[DFT-PBEsol] orthorhombic Mo1 Si4 Ti1 in #22, (110) face, 8.2 Å film: average DOS within approximately ±0.2 eV of the Fermi level = 0.500 states/eV per atom